Computed values

monoclinic As$_2$S$_5$ in No. 15 was studied in r2SCAN+rVV10 shifted to the HSE06 gap, where its b-axis refractive index at 589 nm equals 2.59, its refractive index at 589 nm nearly normal to the bc plane equals 2.72 and its principal refractive index at 589 nm (axis inclined 3° to c) equals 3.66. Experimentally, As2S5 (amorphous) has a refractive index of 2.2 (at 633 nm).
Within r2SCAN, hexagonal CaPdAs in No. 187 is found to have a plasma frequency of 5.24 eV, a √⟨v_F²⟩ of 7.29 ×10⁵ m/s, an interconnect figure of merit ρλ of 13.7 ×10⁻¹⁶ Ω m², a minimum plasma frequency of 3.49 eV, a Drude plasma energy (maximum over directions) of 5.92 eV and a product of resistivity and electron mean free path along the most favourable axis of 11.7 ×10⁻¹⁶ Ω m².